{"formula": "h-BN", "sg": "P63/mmc", "case": "C on N's site next to Si on B's site, at the measured lattice, charge +1, spin 1/2, about Cs symmetry, nucleus: N with 3 B at 1.44 to 1.46 Å, 2.57 Å from the atom with the most spin, mean of 2 alike", "xc": "DD-PBE0 on HSE06 geometries", "isotropic hyperfine parameter A_iso of ¹⁴N [MHz]": 0.85, "¹⁴N dipolar HFCC A_dip (A∥ = A_iso + 2A_dip) [MHz]": 1.18, "¹⁴N nuclear quadrupole coupling constant [MHz]": -0.41, "Voronoi spin population of the atom [electrons]": 0.022}
{"formula": "wurtzite AlN", "sg": "P63mc", "case": "S on N's site next to a vacancy of Al, charge -1, spin 1/2, about C1 symmetry, nucleus: N with 4 Al at 1.88 to 1.90 Å, 2.89 Å from the atom with the most spin, the higher in isotropic coupling's size of 2 such", "xc": "DD-PBE0 on HSE06 geometries", "isotropic hyperfine parameter A_iso of ¹⁴N [MHz]": 4.14, "¹⁴N dipolar HFCC A_dip (A∥ = A_iso + 2A_dip) [MHz]": 2.29, "¹⁴N nuclear quadrupole coupling constant [MHz]": 0.11, "Voronoi spin population of the atom [electrons]": 0.038}
{"formula": "wurtzite GaN", "sg": "P63mc", "case": "Mn on Ga's site next to interstitial F, charge 0, spin 3/2, about Cs symmetry, nucleus: N with 3 Ga at 1.93 to 2.05 Å and 1 Mn at 1.97 Å, 1.97 Å from the atom with the most spin, mean of 2 alike", "xc": "r2SCAN on HSE06 geometries", "remark": "in a test radical the isotropic part was over 25% off the all-electron value", "isotropic hyperfine parameter A_iso of ¹⁴N [MHz]": -0.80, "¹⁴N dipolar HFCC A_dip (A∥ = A_iso + 2A_dip) [MHz]": -2.07}
{"formula": "beta-trisilicon tetranitride", "case": "defect pair of antisite Si on the N sublattice and Si-site Mg, charge -2, spin 1/2, on the N site with 3 Si at a mean 1.74 Å, about Cs symmetry, nucleus: N with 2 Si at 1.65 to 1.66 Å and 1 Mg at 1.95 Å, 2.8 Å from the atom with the most spin, mean of 2 alike", "xc": "r2SCAN on HSE06 geometries", "remark": "in a test radical the isotropic part was over 25% off the all-electron value", "isotropic hyperfine parameter A_iso of ¹⁴N [MHz]": 15.1, "¹⁴N dipolar HFCC A_dip (A∥ = A_iso + 2A_dip) [MHz]": 2.81}
{"formula": "disilicon dinitride oxide", "sg": "Cmc2_1", "case": "defect pair of O-site F and Si-site B, charge -1, spin 1/2, about C1 symmetry, nucleus: N with 3 Si at 1.70 to 1.80 Å, 1.8 Å from the atom with the most spin", "xc": "r2SCAN on HSE06 geometries", "remark": "this charge is never the stable one; in a test radical the isotropic part was over 25% off the all-electron value", "isotropic hyperfine parameter A_iso of ¹⁴N [MHz]": 6.76, "¹⁴N dipolar HFCC A_dip (A∥ = A_iso + 2A_dip) [MHz]": 0.72}
{"formula": "hafnon (hafnium(IV) silicate)", "case": "defect pair of Si-site P and O-site N, charge -1, spin 1/2, about C1 symmetry, nucleus: N with 1 P at 1.56 Å and 2 Hf at 2.10 to 2.20 Å, part of the defect, 4.35 Å from the atom with the most spin", "xc": "r2SCAN on HSE06 geometries", "remark": "this charge is never the stable one; in a test radical the isotropic part was over 25% off the all-electron value", "isotropic hyperfine parameter A_iso of ¹⁴N [MHz]": 1.16, "¹⁴N dipolar HFCC A_dip (A∥ = A_iso + 2A_dip) [MHz]": 0.06}
{"formula": "bixbyite diindium trioxide", "case": "O-site N, charge +2, spin 1/2, about C1 symmetry, nucleus: N with 1 O at 1.39 Å and 3 In at 2.29 to 2.32 Å, part of the defect and with the most spin", "xc": "r2SCAN on HSE06 geometries", "remark": "in a test radical the isotropic part was over 25% off the all-electron value", "isotropic hyperfine parameter A_iso of ¹⁴N [MHz]": 47.8, "¹⁴N dipolar HFCC A_dip (A∥ = A_iso + 2A_dip) [MHz]": 33.7}